First-principles data

We ran r2SCAN on the (11-20) BaPdNiZn surface [No. 160] (6.5 Å slab) and found that its mean nearest-neighbour (NN) spacing is 2.571 Å, its extent of the slab's atomic coordinates along the surface normal is 5.065 Å and its closest atom–atom distance is 2.411 Å.